First-principles data

Pd2Si [P-62m], exactly stoichiometric by r2SCAN + transition-state theory with r2SCAN vibrations (remark: this method missed its lab check on diffusion in compounds; the vibrations may not be converged with the k-points; the crystal distorts easily, so it may depend on the cell; may be far off, as the crystal is nearly unstable; a lower path may exist) → log₁₀ of the c-axis Pd diffusivity for net mass transport (not the tracer diffusivity) in cm²/s at 100 °C -27.5, log₁₀ of the c-axis Pd diffusivity for net mass transport (not the tracer diffusivity) in cm²/s at 300 °C -19.3, log₁₀ of the c-axis Pd diffusivity for net mass transport (not the tracer diffusivity) in cm²/s at 400 °C -17.1, frequency factor D0 for net transport of palladium along c, as distinct from tracer diffusion 4e-05 cm²/s